Simulation summary

1. monoclinic ZrTiN₂O (Cc), -2% biaxial strain parallel to (001): GGA-PBE electron effective mass 1.16 m_e
2. tetragonal Na₃VO₄ (I4̄2m): LDA electron effective mass 2.03 m_e
3. monoclinic PbSi₃C₄ (Cm): r²SCAN electron effective mass 0.46 m_e
4. rhombohedral AlZnInO₄ (R3m), lattice fixed to that of ScZnInO₄: GGA-PBEsol electron effective mass 0.21 m_e
5. orthorhombic ordered Sn₀.₅Ge₀.₅Se (Pmc2₁), -0.75% biaxial strain parallel to (001): LDA (remark: doubtful) electron effective mass 0.20 m_e
6. senarmontite (Sb₂O₃), ε_biax = +1% in the (001) plane, all other strains zero: LDA electron effective mass 0.81 m_e
7. SnSiO4 (P2), +0.8% biaxial strain in the (010) plane: GGA-PBEsol electron effective mass 0.46 m_e
8. monoclinic ordered In₀.₄Al₀.₆As (C2): GGA-PBEsol electron effective mass 0.07 m_e
9. orthorhombic InGaPAs (I2₁2₁2₁), -1.5% axial strain along [010] at fixed cross-section: GGA-PBE (remark: doubtful: the gap is so narrow that the bands may be inverted) electron effective mass 0.03 m_e
10. tetragonal La₂YAl₃O₉ (P4/mmm), ε_biax = +1.5% in the (001) plane, all other strains zero: GGA-PBEsol electron effective mass 0.52 m_e
11. tetragonal HfSnTe₄ (I4̄), +2.4% biaxial strain parallel to (001): GGA-PBE electron effective mass 0.62 m_e
12. monoclinic MgHfSi₂O₇ (C2), ε_biax = +2.4% in the (010) plane, all other strains zero: GGA-PBEsol electron effective mass 0.51 m_e
13. orthorhombic BaSrZr₂O₆ (Pmm2): LDA electron effective mass 0.56 m_e
14. t-ZrO₂, external pressure of 8 GPa: LDA electron effective mass 0.72 m_e
15. orthorhombic MgSnSiO₅ (Amm2), +2.4% axial strain along [001] at fixed cross-section: r²SCAN electron effective mass 0.36 m_e
16. LiBaGaP2 (I-4m2), +1% uniaxial strain along [001]: PBE+D3 electron effective mass 0.32 m_e
17. rhombohedral ordered Mg₀.₅Cd₀.₅Te (R3m), +0.75% biaxial strain parallel to (0001): GGA-PBEsol electron effective mass 0.10 m_e
18. tetragonal SnCdO₂ (P4mm): mBJ electron effective mass 0.42 m_e
19. BaCaSn2O6 (P4/mmm): AM05 electron effective mass 0.19 m_e
20. Zr2GeSiO8 (P-4m2), -1.5% biaxial strain in the (100) plane: LDA electron effective mass 0.65 m_e
21. rhombohedral Pb₂HfTiO₆ (R3m): PBEsol+U (remark: doubtful) electron effective mass 0.29 m_e
22. monoclinic ZrCl₄ (P2/c), -4.5% axial strain along [010] at fixed cross-section: LDA electron effective mass 2.81 m_e
23. tetragonal CdZrO₂Br₂ (P4mm): LDA electron effective mass 0.37 m_e
24. rhombohedral ZnSiN₂ (R3m): GGA-PBE electron effective mass 0.21 m_e